Simulation summary

Calculations on an In atom (bonded to 5 O; 2.75 Å from the defect) at an O vacancy holding one H (charge +1; as H on metal; the missing O was bonded to 2 In and 2 Ga; nearest metals Ga at 1.9 Å, In at 2.2 Å, Ga at 2.6 Å, In at 2.8 Å and In at 3.5 Å) in amorphous InGaZnO4 (cooled at 270 K/ps) with LAK on r2SCAN geometries (remark: such values missed their lab check, which had only other elements; a learned potential made the glass) yield a quadrupole coupling C_Q of ¹¹⁵In of 241 MHz. With harmonic transition-state theory on r2SCAN+rVV10//rev-vdW-DF2, we obtain for CH3C(CH2)CH2* → TMM* + H* on the Ru(0001) surface (tmm: trimethylenemethane) (remark: the same calculation in rev-vdW-DF2 missed its lab check on barriers) a log10 of the forward rate constant in s⁻¹ (200 °C) of 9.6, a log10 of the forward rate constant in s⁻¹ (300 °C) of 10.3, a log10 of the forward rate constant in s⁻¹ (400 °C) of 10.7 and a log10 of the backward rate constant in s⁻¹ (300 °C, per site at unit coverages) of 5.8. With transition-state theory on optB88-vdW//r2SCAN+rVV10, we obtain for the reaction O-H* + Hf(MeCp)2Me2 → O-Hf(MeCp)2Me* + CH4 (Hf(MeCp)2Me2 = dimethylbis(methylcyclopentadienyl)hafnium) at a full inhibitor layer of (dimethylamino)trimethylsilane (bound by SiMe3(NMe2) + H* → SiC3H9* + C2H7N; 2.8 per nm²), less one molecule per cell, on amorphous SiO2 with 4.1 OH per 100 Å² of surface (1.45 nm² cell, gas at 10 Pa) (remark: not checked against measurements; one patch of a glass that a learned potential made; the slab has a lower form; with estimated vibrations) a Arrhenius activation energy of the reaction from the adsorbed state (250 °C) of 1.09 eV, a log10 of the rate constant of the reaction from the adsorbed state in s⁻¹ (250 °C) of 1.7, a log10 of the reverse rate constant in s⁻¹ (250 °C) of -6.0 and a log10 of the reaction probability per collision (250 °C) of -6.9. Calculations on the H(i)–C(O) complex in m-HfO2 (on the O site with 3 Hf neighbours at a mean 2.08 Å, net spin 0 μB at charge +3 and 1 μB at charge +2, in a metastable form at charge +2) with HSE06 (remark: it has rearranged away from the named sites; one charge is never the lowest (negative U); from an extrapolated curve; such values missed their lab check) yield a relaxation energy (charge +2, from the geometry of charge +3) of 1.02 eV and a Huang Rhys factor (charge +2, from the geometry of charge +3) of 32.